Simulation summary

RPBE run on Re diffusion along the (10-12)[1-210] symmetric tilt grain boundary in hcp Ru (remark: the same calculation in r2SCAN missed its lab check) finished: ΔE for moving the solute from its most stable bulk Ru site to the segregation site (negative = downhill) = -0.05 eV
RPBE run on Cu diffusion along the coincidence interface of Ru(0001) with TiN(001), matched at 16:11 surface cells, rotated by 4.3°, TiN strained by 3.1% and -0.2% (remark: the same calculation in r2SCAN missed its lab check; an idealized interface) finished: ΔE for moving the solute from its most stable bulk Ru site to the segregation site (negative = downhill) = -1.22 eV